Simulation summary

PET-MAD-S 1.6 (machine-learned potential) run on Cd2BiCl (space group P-6m2) finished: enthalpy of formation = -0.40 eV/atom
PW91 run on NbMoN2 (space group P-3m1) finished: enthalpy of formation = -0.76 eV/atom
WC run on CoPdBiAs (space group Pmm2) (remark: doubtful: it includes the strain energy of another functional's geometry) finished: enthalpy of formation = -0.09 eV/atom
DFT-PBE run on HfMoCN (space group P-3m1), 2 + 2 superlattice finished: enthalpy of formation = -0.42 eV/atom
revTPSS run on PdRuFe4 (space group Cmmm), 1/1 superlattice (remark: doubtful: it includes the strain energy of another functional's geometry) finished: enthalpy of formation = 0.13 eV/atom
PET-OMat-S (machine-learned potential) run on Cs2SnCdI6 (space group P4/m) finished: enthalpy of formation = -1.08 eV/atom
SevenNet-l3i5 (machine-learned potential) run on Sc2TaNbRu2Fe2 (space group Pma2), 2/2 superlattice finished: enthalpy of formation = -0.36 eV/atom
DFT-PBEsol run on PdNiGe2 (space group Pmn21) finished: enthalpy of formation = -0.41 eV/atom
DFT-PBE run on TaNbO4F2 (space group Pmma), 2/2 superlattice finished: enthalpy of formation = -2.86 eV/atom
DFT-r2SCAN run on CsSnClIBr (space group P4/mmm), 2/2 superlattice finished: enthalpy of formation = -1.40 eV/atom
WC run on Ti2AgLi (space group P4mm) (remark: doubtful: it includes the strain energy of another functional's geometry) finished: enthalpy of formation = -0.02 eV/atom
MACE-MPA-0+D3(BJ) (machine-learned potential) run on WSeTe (space group P-6m2) finished: enthalpy of formation = -0.31 eV/atom
PET-OMAD-S (machine-learned potential) run on Sn2SiGe (space group P2/c), 2/2 superlattice finished: enthalpy of formation = 0.16 eV/atom
optB88-vdW run on Pt2NiPdGe4 (space group Pm), 1/1 superlattice finished: enthalpy of formation = -0.34 eV/atom
PET-OMat-S (machine-learned potential) run on BaSrPt2Al2 (space group Pmm2), 1/1 superlattice finished: enthalpy of formation = -0.76 eV/atom
PBE+D3(BJ) run on Sc2SeTe2, 2D sheet finished: enthalpy of formation = -1.26 eV/atom
DFT-PBEsol run on PdFePtNi (space group Pmmm) (remark: doubtful: it includes the strain energy of another functional's geometry) finished: enthalpy of formation = -0.12 eV/atom
DFT-r2SCAN run on V3Mn3SnPb (space group P-6m2), 1/1 superlattice (remark: doubtful: it includes the strain energy of another functional's geometry) finished: enthalpy of formation = 0.20 eV/atom
DFT (LDA) run on Ag2AlInTe4 (space group P2221), 2/2 superlattice finished: enthalpy of formation = -0.25 eV/atom
DFT-r2SCAN run on Th2P2SeS (space group P21/m), 2/2 superlattice finished: enthalpy of formation = -1.71 eV/atom
SevenNet-l3i5 (machine-learned potential) run on NaLiTi4O6 (space group P-3m1), 2 + 2 superlattice finished: enthalpy of formation = -2.50 eV/atom
rVV10 run on Au2Bi2PNCl2 (space group R3m), 2/2 superlattice finished: enthalpy of formation = 0.17 eV/atom
DFT-PBE run on TiGaAl2Sb2As2 (space group Pmm2), 4/4 superlattice finished: enthalpy of formation = -0.17 eV/atom
PBE+D3 run on Na2O (space group Fm-3m) finished: enthalpy of formation = -1.29 eV/atom; vs observed: formation enthalpy = -414.22 kJ/mol (298.15 K)